| Formula | Space group | Case | Functional | Result |
|---|---|---|---|---|
| ZrFeMnGe2 | I-4m2, No. 119 | +3% isotropic strain within the (110) plane | PBEsol+DMFT | maximum dynamically screened moment of a d shell in the paramagnetic state 2.749 μ_B; highest instantaneous on-site magnetic moment of the d electrons 3.081 μ_B |
| SnIrHf | Pnma, No. 62 | - | r²SCAN | atomic volume 19.3 Å³ per atom |
| SnHgAgCuTe4 | I-4, No. 82 | - | r²SCAN | a-axis length 6.403 angstrom; lattice parameter c 12.50 angstrom; density 6.486 g/cm3; nearest-neighbor distance averaged over all atoms 2.662 angstrom; smallest first-neighbour distance of tellurium 2.569 angstrom; largest Te–ligand distance in the first coordination shell 2.867 angstrom |
| SnCaCs2O4 | P-1, No. 2 | ordered variant in P-1 | PBEsol | effective mass of electrons 0.35 mₑ |
| Ac2ZnO4 | I4/mmm, No. 139 | -1% isotropic strain within the (001) plane | HSE06 | calculated minimum direct energy gap 4.341 eV; strain energy E_s 2.530 meV per atom; half-trace of the in-plane stress tensor (compression negative) -2.627 GPa |
| Pt6Sc2B | Fm-3m, No. 225 | - | r²SCAN | density 15.37 g/cm3; nearest-neighbor distance averaged over all atoms 2.283 angstrom; a-axis length 8.191 angstrom; ⟨d⟩ from the Sc site to its 12 NNs 2.896 angstrom |
| Al3Ni5 | P3m1, No. 156 | in the ferromagnetic phase | PBEsol | magnetic moment 0.16 μB per atom |
| ordered In0.6Al0.3Ga0.1P | Pm, No. 6 | -3% isotropic strain within the (100) plane | HSE06 | atomic volume 22.5 Å³ per atom |